Computed values

formula, symmetry, system, theory, remark, top zone-centre optical mode [1/cm]
rocksalt scandium bismuthide, Fm3̄m, +0.5% uniaxial strain along [111], PET-MAD-S 1.6 (machine-learned potential), without LO-TO splitting, 181
RhIr3O8, P2/m, -, MACE-MPA-0 (machine-learned potential), without LO-TO splitting, 647
NbVN2, Pmm2, +1.6% biaxial strain in the (001) plane, r2SCAN, without LO-TO splitting, 620
TaSe2, -, sheet, PBE, without LO-TO splitting, 258
SnGe, P63mc, -, PBE, without LO-TO splitting, 222
In2PbP2, Cmcm, -, PET-OMAD-S (machine-learned potential), without LO-TO splitting, 450
RbKS₃, Cmc2₁, -3% uniaxial strain along [001], PBEsol, without LO-TO splitting, 454
L12 MnPt₃, -, -, PBEsol, without LO-TO splitting, 210